Q: What does full matrix elements in PBEsol, on HSE06's bands give for ZrNiGe half-Heusler (carriers: holes)?
A: The hole mobility from full matrix elements is 99 cm²/(V s).